LAK + Landauer transport gives the hcp-Ru asymmetric 70° (10 6̄ 4̄ 1)/(8 6̄ 2̄ 9̄) grain boundary with O impurities (minimum-energy arrangement found, solute density 7.94 atoms nm⁻²) (remark: the same calculation in r2SCAN missed its lab check on pure metals' clean boundaries; the solute changed the boundary's structure) a solute contribution to the specific grain boundary resistance of 0.204 fΩ m², an AR of 0.969 fΩ m², a R̄ (incident from (10 6̄ 4̄ 1) grain) of 58.0 %, a R̄ (incident from (8 6̄ 2̄ 9̄) grain) of 63.0 % and a Landauer conductance per unit area of 0.6241 ×10¹⁵ S/m².
LAK + Landauer transport predicts that W at the symmetric Σ9 (221)[11̄0] tilt GB in Cu (fcc) (replacing Cu, 2.61 solute atoms per nm²) (remark: the same calculation in r2SCAN missed its lab check on pure metals' clean boundaries; may not be converged) has a solute contribution to the specific grain boundary resistance of 1.06 fΩ m², an AR of 1.31 fΩ m², a mean electron reflection probability of 59.9 % and a Landauer conductance per unit area of 0.4569 ×10¹⁵ S/m².